Simulation summary

O vacancy near the a-Al<sub>2</sub>O<sub>3</sub>/ZnO(11-20) interface, 0.5 Å into the ZnO from interface 1, total charge 0, reaction: the O vacancy + H2 → 2 H on its cations / HSE06 hybrid DFT (remark: one path at one site in one model; the H2 is bound to the site; not checked against measurements) / E<sub>a</sub> (forward): 0.74 eV / back-reaction barrier, E<sub>b</sub>,rev: 1.44 eV / reaction energy: -0.70 eV
an N dangling bond (backed by two Si and one Al) near the interface of Si3N4 on the polar faces of Al0.25Ga0.75N, 1.2 Å into the amorphous Si3N4 from interface 1, the metal face, (0001), of Al0.25Ga0.75N against Si3N4, total charge 0, reaction: N-H + H′2 → N-H′ + HH′ / r2SCAN meta-GGA (remark: one path at one site in one model; an end point may not be fully relaxed; more than one step, with one saddle converged; not checked against measurements) / E<sub>a</sub> (forward): 1.21 eV
C dangling-bond center (C occupying an outermost-layer Si site, three back bonds to C) near the interface in model 4 of SiO<sub>2</sub> on the (0001) and (000-1) faces of 4H-SiC, 0.9 Å into the 4H-SiC from interface 1, the Si face, (0001), of 4H-SiC against SiO2, total charge -1, reaction: C-H + H in a bond of the channel → bare C + H2 / HSE06 hybrid DFT (remark: one path at one site in one model; the bonds that change differ from those named; this method missed its lab check) / E<sub>a</sub> (forward): 1.78 eV / back-reaction barrier, E<sub>b</sub>,rev: 0.45 eV / reaction energy: 1.33 eV
an N dangling bond (backed by two Si) near the interface of Si3N4 on the polar faces of GaN, 5.2 Å into the amorphous Si3N4 from interface 1, the Ga face, (0001), of GaN against Si3N4, total charge 0, reaction: N• + H2 → N-H + H / HISS (remark: one path at one site in one model; not checked against measurements) / E<sub>a</sub> (forward): 0.75 eV / back-reaction barrier, E<sub>b</sub>,rev: 0.96 eV / reaction energy: -0.21 eV
near-interface O vacancy in GeO<sub>2</sub>/Ge(001), 0.6 Å into the amorphous GeO2 from interface 1, total charge 0, reaction: Ge-Ge + H2O → Ge-OH + H-Ge / HSE06 hybrid DFT (remark: one path at one site in one model; an end point may not be fully relaxed; may include a change elsewhere in the stack; not checked against measurements) / E<sub>a</sub> (forward): 0.43 eV / back-reaction barrier, E<sub>b</sub>,rev: 0.98 eV / reaction energy: -0.54 eV
an O vacancy near the interface of amorphous SiO2 on amorphous InGaZnO4, 3.3 Å into the amorphous InGaZnO4 from interface 1, total charge +1, reaction: H in the O vacancy → the vacancy + H on a nearby anion / r2SCAN meta-GGA (remark: one path at one site in one model; the reactants have a lower arrangement; not checked against measurements) / E<sub>a</sub> (forward): 1.16 eV / reaction energy: -0.19 eV
a regular Al-O bond near the interface of Al2O3 on GaN(0001), 1.6 Å into the amorphous Al2O3 from interface 1, the Ga face, (0001), of GaN against Al2O3, total charge 0, reaction: Al-O + H2O → Al-OH + H-O / RPBE (remark: one path at one site in one model; the bonds that change differ from those named; a higher saddle may be missing; more than one step, with one saddle converged; not checked against measurements) / E<sub>a</sub> (forward): 1.24 eV / back-reaction barrier, E<sub>b</sub>,rev: 0.64 eV
N dangling bond (back-bonded to two Ga and one Al) near the Al<sub>2</sub>O<sub>3</sub>/Al<sub>0.25</sub>Ga<sub>0.75</sub>N(0001) interface, 1.1 Å into the Al0.25Ga0.75N from interface 2, the N face, (000-1), of Al0.25Ga0.75N against Al2O3, total charge 0, reaction: N• + H2 → N-H + H / HSE06 hybrid DFT (remark: one path at one site in one model; the start was held apart, and is no minimum; a doubtful saddle; no saddle lies above both ends; not checked against measurements) / E<sub>a</sub> (forward): 0.00 eV